First-principles data

GFN1-xTB (tight binding) predicts that Ga6NP5 (C222) has a mean atomic volume of 20.8 Å3/atom.
MACE-MPA-0 (machine-learned potential) predicts that In6PAs5 (Cm) has a lowest zone-center optical phonon frequency (negative if imaginary) of 45.06 cm⁻¹.
PET-OMAD-S (machine-learned potential) gives LiPtCd2 (Fm-3m) a mean atomic volume of 16.7 Å3/atom.
DFT (PBE) predicts that Ga5AlN5P (P3m1) ((0001)-plane biaxial strain: +3%) has a cell parameter a of 3.398 Å, a lattice parameter c of 16.19 Å, a crystallographic density D_x of 4.888 g/cm³, an average nearest-neighbour interatomic distance of 2.011 Å, a shortest center-to-vertex distance in the N coordination polyhedron of 1.973 Å and a maximum distance from N to its first-shell neighbors of 2.047 Å.
DFT (PBEsol) predicts that NiIn4 (Ccce) ((001)-plane biaxial strain: +1%) has an electronic DOS in a window of about ±0.4 eV centered on the Fermi energy of 0.475 states/eV per atom, a strain energy of 1.818 meV/atom and an average in-plane stress (tensile positive) of 1.347 GPa.
DFT (PBEsol) gives GeSi2 (P-3m1) (+1.2% uniaxial strain along [1-100]) a harmonic average of the effective mass of holes over crystal directions of 0.165 m_0, a strain energy of 1.356 meV/atom and a uniaxial tensile stress (negative in compression) of 1.783 GPa.
DFT (r2SCAN) gives ZrMo5N6 (C2/m) ((001) biaxial strain, ε_∥ = +1.6%, ε_⊥ = 0) an electronic DOS in a window of about ±0.4 eV centered on the Fermi energy of 0.391 states/eV per atom, a strain energy of 11.20 meV/atom and an average in-plane stress (tensile positive) of 10.74 GPa.
DFT (PBEsol) predicts that Fe7CoNi6 (P4/mmm) (uniaxially strained by -2.4% along [001]) has a mean atomic volume of 10.7 Å3/atom.